{"compound": "ZrPd2Zn3 intermetallic", "space_group": "P4mm", "method": "r²SCAN", "Re(ε) at 633 nm": -6.8, "dielectric loss factor ε″ at 633 nm wavelength": 12}
{"compound": "Ni6B2As", "space_group": "Immm", "method": "r²SCAN", "Re(ε) at 633 nm": -4.5, "dielectric loss factor ε″ at 633 nm wavelength": 19}
{"compound": "Ti3NS3", "space_group": "P21/m", "method": "r²SCAN", "Re(ε) at 633 nm": 4.9, "dielectric loss factor ε″ at 633 nm wavelength": 13}
{"compound": "Li2CuP", "space_group": "P63/mmc", "method": "r²SCAN", "Re(ε) at 633 nm": 11, "dielectric loss factor ε″ at 633 nm wavelength": 3.0}
{"compound": "YMg5Rh intermetallic", "space_group": "Cmcm", "method": "r²SCAN", "Re(ε) at 633 nm": -12, "dielectric loss factor ε″ at 633 nm wavelength": 16}
{"compound": "Mg4Sn2Bi intermetallic", "space_group": "P21/m", "method": "r²SCAN", "Re(ε) at 633 nm": -9.4, "dielectric loss factor ε″ at 633 nm wavelength": 25}
{"compound": "TiRhCu intermetallic", "space_group": "C2/c", "method": "r²SCAN", "Re(ε) at 633 nm": 13, "dielectric loss factor ε″ at 633 nm wavelength": 29}
{"compound": "La5CuZn4 intermetallic", "space_group": "P4/mmm", "method": "r²SCAN", "Re(ε) at 633 nm": -3.4, "dielectric loss factor ε″ at 633 nm wavelength": 20}
{"compound": "RhPd2Sn4 intermetallic", "space_group": "C2/m", "method": "r²SCAN", "Re(ε) at 633 nm": -3.5, "dielectric loss factor ε″ at 633 nm wavelength": 19}
{"compound": "La2Ir3Ga", "space_group": "R-3m", "method": "r²SCAN", "Re(ε) at 633 nm": -0.88, "dielectric loss factor ε″ at 633 nm wavelength": 22}
{"compound": "NiAs-type CrTe", "space_group": "P63/mmc", "method": "r²SCAN", "Re(ε) at 633 nm": 1.0, "dielectric loss factor ε″ at 633 nm wavelength": 4.1}
{"compound": "Y2Ag3Zn", "space_group": "Pmm2", "method": "r²SCAN", "Re(ε) at 633 nm": -13, "dielectric loss factor ε″ at 633 nm wavelength": 11}